amorphous Si3N4 surface with 4.3 F/nm² and 4.3 NH/nm², etch step H(g) → H (on the site's neighbour N), with the surface's Si-N parted (the first reaction of H• near the Si-N back bond of (*N)2SiF2; once the site has reacted with 1 HF), near the site: one N that starts bonded to Si at 1.72, Si at 1.74 and Si at 1.77 Å, 1.16 nm² cell | r2SCAN+rVV10 (remark: its edge-sharing tetrahedra may be unusually reactive; one patch of a glass that a learned potential made; one site of one small amorphous model; the surface is metastable, as it has a lower form) | dipole change Δμ per cell along the outward surface normal (adsorbed-product state minus starting surface): 0.13 e Å
dried amorphous SiO2, with strained, exposed Si and 1.4 free OH per nm², reaction O-H* + Si2Cl6 → O-Si(SiCl3)Cl2* + HCl (first ligand exchange; SiCl3 = trichlorosilyl), 1.45 nm² cell | r2SCAN+rVV10 (remark: one patch of a glass that a learned potential made) | change in outward dipole moment per cell from the pre-reaction to the post-reaction surface (any gaseous product removed): 0.06 e Å